Simulation summary

Calculations on a (10-10) slab of K2RhF6 (about 10 Å thick, with Cs for the outermost K) with r2SCAN yield a highest spin moment of any atom of 0.586 μB.

Calculations on a neutral vacant cesium site in rock-salt CsCl (32-atom cell) with r2SCAN yield a highest spin moment of any atom of 0.102 μB.

With PW91+U, we obtain for monoclinic CoTa2O6 (C2/m, #12) a highest spin moment of any atom of 2.758 μB.

With PBE, we obtain for a sheet of CrSBr a highest spin moment of any atom of 2.728 μB.

With PBEsol, we obtain for cubic BaSrNiWO6 (F-43m, #216) a highest spin moment of any atom of 1.579 μB.

With LDA, we obtain for a 2D sheet of α-MoCl3 (C2/m, #12) (1 layer) a highest spin moment of any atom of 0.000 μB.

With PBE, we obtain for hexagonal CsCrF4 (P-62m, #189) a highest spin moment of any atom of 2.717 μB.

With PBEsol, we obtain for orthorhombic MnSiN2 (Pna2_1, #33) a highest spin moment of any atom of 3.990 μB.

With HSE06, we obtain for hematite (Fe2O3) a highest spin moment of any atom of 4.263 μB. Experiment gives it an ordered moment of 5 μB (α, corundum, for Fe).

With rVV10, we obtain for a 2D sheet of molysite (FeCl3) (3 layers) (remark: not the ground state) a highest spin moment of any atom of 3.815 μB.

Calculations on a neutral vacant manganese site in orthorhombic MnZnF4 (Cmmm, #65) (24-atom cell) with PBE (remark: doubtful) yield a highest spin moment of any atom of 4.533 μB.

Calculations on manganosite (MnO) with PBE+U (remark: not the ground state) yield a highest spin moment of any atom of 4.512 μB. In the lab, MnO (Fm-3m) shows an ordered moment of 4.79 μB (for Mn).

With r2SCAN+rVV10, we obtain for neutral chlorine on the nitrogen site in tetragonal ReNCl4 (I4, #79) (24-atom cell) a highest spin moment of any atom of 0.763 μB.

Calculations on calcite-type FeBO3 (R-3c) with PBEsol yield a highest spin moment of any atom of 3.622 μB. Measurements on FeBO3 (R-3c) find an ordered moment of 4.7 μB (for Fe, 77 K).

Calculations on tellurium at the iodine position (8-fold site) in tetragonal Li4PbSe2I2 (P4/mmm, #123) (1 in 8) with PBE yield a highest spin moment of any atom of 0.067 μB.

Calculations on antiferrodistortive EuTiO3 with LDA yield a highest spin moment of any atom of 6.454 μB.

Calculations on Li3CrO4 (Pmn21) with AM05 yield a highest spin moment of any atom of 0.852 μB.

Calculations on a 2D sheet of Cr2F3Cl3 with PBE+U yield a highest spin moment of any atom of 3.015 μB.

Calculations on rhombohedral CsCrS2 (R-3m, #166) with PBE yield a highest spin moment of any atom of 2.797 μB.

Calculations on a sheet of VSnS2Se2 (Pm) (1 layer) with LDA (remark: doubtful) yield a highest spin moment of any atom of 0.936 μB.

With revPBE, we obtain for a neutral F vacancy in AlF3 (Pm-3m) (32-atom cell) a highest spin moment of any atom of 0.357 μB.

With HSE03, we obtain for a neutral vacant silicon site (site 12 of 15) in monoclinic ordered Ge0.0625Si0.9375 (Cm, #8) (48-atom cell) a highest spin moment of any atom of 0.211 μB.

Calculations on monoclinic H4MnO2Cl2 (C2/m, #12) with TPSS yield a highest spin moment of any atom of 4.484 μB.

With r2SCANh, we obtain for neutral interstitial germanium in hexagonal-diamond Ge (48-atom cell) a highest spin moment of any atom of 0.035 μB.